Simulation summary

We ran r²SCAN on the C-F pair (CGa–FN) in hexagonal GaN and found that its lowest energy found relative to the nearest pair (charge +3, 3.23 Å apart) is 1.98 eV, its lowest energy found relative to the nearest pair (charge +3, 3.73 Å apart) is 1.77 eV, its lowest energy found relative to the nearest pair (charge +3, 3.74 Å apart) is 1.75 eV and its lowest energy found relative to the nearest pair (charge +3, 4.54 Å apart) is 1.61 eV.
When F on O's site next to a vacancy of Hf in HfO2 [Pca21] is calculated with r²SCAN (remark: F_O–v_Hf can rearrange into a lower defect), the lowest energy found relative to the nearest pair (charge -3, 4.8 Å apart) is 0.83 eV and the lowest energy found relative to the nearest pair (charge -3, 4.94 Å apart) is 0.95 eV.
We ran r²SCAN on the Al-Al pair (AlSi–AlSi) in 4H-CSi [P63mc, No. 186] and found that its lowest energy found relative to the nearest pair (charge -2, 4.36 Å apart) is -0.19 eV.
We ran r²SCAN on the Ga-vacancy pair (GaAs–VAs) in zinc-blende AsGa (remark: Ga_As–v_As can rearrange into a lower defect) and found that its lowest energy found relative to the nearest pair (charge +1, 5.67 Å apart) is 0.62 eV.
When Ge on Ga's site next to Mg on Ga's site in β-Ga2O3 [C2/m] is calculated with r²SCAN, the lowest energy found relative to the nearest pair (charge 0, 4.47 Å apart) is 0.18 eV.
When the Ca-Sc pair (CaAl–ScAl) in wurtzite AlN is calculated with r²SCAN, the lowest energy found relative to the nearest pair (charge -1, 4.37 Å apart) is -0.04 eV.
When the Ga-Ga pair (GaAl–GaAl) in theta-Al2O3 [C2/m, No. 12] is calculated with r²SCAN, the lowest energy found relative to the nearest pair (charge 0, 4.17 Å apart) is -0.01 eV.
When the F-Ti pair (FO–TiZr) in monoclinic O2Zr is calculated with r²SCAN, the lowest energy found relative to the nearest pair (charge +1, 3.61 Å apart) is 0.09 eV, the lowest energy found relative to the nearest pair (charge +1, 3.75 Å apart) is 0.14 eV, the lowest energy found relative to the nearest pair (charge +1, 3.96 Å apart) is 0.14 eV, the lowest energy found relative to the nearest pair (charge +1, 4.31 Å apart) is 0.08 eV, the lowest energy found relative to the nearest pair (charge +1, 4.57 Å apart) is 0.10 eV and the lowest energy found relative to the nearest pair (charge +1, 4.81 Å apart) is 0.13 eV.
When the Mg-Sn pair (MgZn–SnZn) in wurtzite OZn [P63mc, No. 186] is calculated with r²SCAN, the lowest energy found relative to the nearest pair (charge +2, 4.56 Å apart) is -0.05 eV.